Simulation summary

Formula, Case, Theory, Remark, Result
reaction Mo(PhEt)2* → Mo(PhEt)* + PhEt* on Mo(321) precovered with 0.6 PhEt per nm², "1.67 nm² cell, PhEt: ethylbenzene", RPBE//rev-vdW-DF2, "an adsorbate's ring lies on the surface, and has nearly left its metal", energy barrier for the surface reaction from the adsorbed initial state 0.51 eV
the reaction CH3CH(CH3)OH* → CH3CH(CH2)OH* + H* on Ru(0001) precovered with 1.3 dmpd per nm², "1.59 nm² cell, dmpd: 2,4-dimethylpentadienyl", RPBE//rev-vdW-DF2, "the reactant is unbound in this method, so this means little", energy barrier for the surface reaction from the adsorbed initial state 1.10 eV
elementary step *BOC(CF3)(CHC(CF3)(O)) → *hfac + *B over Ir(100), hfac: hexafluoroacetylacetonate, rev-vdW-DF2, this method missed its lab check, energy barrier for the surface reaction from the adsorbed initial state 1.07 eV
the reaction CH3CH2I* → C2H5* + I* on Rh(111) precovered with 9.9 F per nm², 1.01 nm² cell, r²SCAN+rVV10//rev-vdW-DF2, the same calculation in rev-vdW-DF2 missed its lab check on clean surfaces' barriers; the slab's lower magnetic state isn't used, energy barrier for the surface reaction from the adsorbed initial state 0.47 eV; activation barrier for the back reaction starting from separately adsorbed products 1.13 eV; ΔETS relative to the clean surface (gas-phase reference for both) -0.24 eV
the reaction Co(cyclo[CCHCHCHCH])* → Co* + cyclo[CCHCHCHCH]* on Co/Si-terminated CoSi2(110), -, optB88-vdW//rev-vdW-DF2, the same calculation in rev-vdW-DF2 missed its lab check; the saddle has no imaginary mode on a rigid slab, energy barrier for the surface reaction from the adsorbed initial state 0.57 eV
CH3C(N)NC(a) → CH2C(N)NC(a) + H(a) on RuAl(110)-Al/Ru, -, r²SCAN+rVV10//rev-vdW-DF2, the same calculation in rev-vdW-DF2 missed its lab check; the slab's lower magnetic state isn't used, energy barrier for the surface reaction from the adsorbed initial state 0.88 eV
"surface reaction AlH2(CH3)_ads → AlH2_ads + CH3_ads on Ni2Al3(10-11), Al termination", -, RPBE//rev-vdW-DF2, -, energy barrier for the surface reaction from the adsorbed initial state 0.84 eV; ETS relative to the gas-phase reactant -1.08 eV